We ran r2SCAN on Ni hopping between interstitial positions in fluorite calcium fluoride (path: the lowest for long-range travel, charge +2) (remark: a rival form or path lies close; the supercell may bias an open shell's anisotropy; not checked against measurements) and found that its slope of the migration barrier with tensile biaxial strain in the (001) plane (minimum over orientations) is -125 meV/%, its slope of the migration barrier with tensile biaxial strain in the (001) plane (maximum over orientations) is -54 meV/%, its slope of the migration barrier with tensile strain under uniaxial stress along [110] (minimum over orientations) is -118 meV/% and its slope of the migration barrier with tensile strain under uniaxial stress along [110] (maximum over orientations) is 51 meV/%. When Pd migration by the interstitial mechanism in cubic Y2O3 (space group Ia-3) (path: the lowest for long-range travel, charge +2) is calculated with PBEsol (remark: a change of spin could lower the barrier; the supercell may bias an open shell's anisotropy; not checked against measurements), the slope of the migration barrier with tensile biaxial strain in the (001) plane (minimum over orientations) is -73 meV/%, the slope of the migration barrier with tensile biaxial strain in the (001) plane (maximum over orientations) is 21 meV/%, the slope of the migration barrier with tensile strain under uniaxial stress along [110] (minimum over orientations) is -77 meV/% and the slope of the migration barrier with tensile strain under uniaxial stress along [110] (maximum over orientations) is 55 meV/%. When Co migration by the interstitial mechanism in rutile SnO2 (space group P42/mnm) (path: the lowest for long-range travel along one line, charge +3) is calculated with r2SCAN (remark: a change of spin could lower the barrier; the supercell may bias an open shell's anisotropy; not checked against measurements), the slope of the migration barrier with tensile biaxial strain in the (001) plane is -72 meV/% and the slope of the migration barrier with tensile strain under uniaxial stress along [100] is -14 meV/%. We ran r2SCAN on V_O-mediated C_O diffusion in hexagonal germanium dioxide (path: the lowest for long-range travel, charge 0) (remark: a rival form or path lies close; the supercell may bias an open shell's anisotropy; not checked against measurements) and found that its slope of the migration barrier with tensile biaxial strain in the (001) plane is 15 meV/%, its slope of the migration barrier with tensile strain under uniaxial stress along [100] (minimum over orientations) is 0 meV/% and its slope of the migration barrier with tensile strain under uniaxial stress along [100] (maximum over orientations) is 12 meV/%. We ran r2SCAN on Ni hopping between interstitial positions in zircon (ZrSiO4) (path: the lowest for long-range travel along one line, charge +2) (remark: the supercell may bias an open shell's anisotropy; not checked against measurements) and found that its slope of the migration barrier with tensile biaxial strain in the (001) plane is -90 meV/% and its slope of the migration barrier with tensile strain under uniaxial stress along [100] is -43 meV/%. When Cr hopping between interstitial positions in anatase (titanium dioxide) (path: the lowest for long-range travel, charge +3) is calculated with PBEsol (remark: a rival form or path lies close; the supercell may bias an open shell's anisotropy; not checked against measurements), the slope of the migration barrier with tensile biaxial strain in the (001) plane is 69 meV/%, the slope of the migration barrier with tensile strain under uniaxial stress along [100] (minimum over orientations) is -25 meV/% and the slope of the migration barrier with tensile strain under uniaxial stress along [100] (maximum over orientations) is 82 meV/%.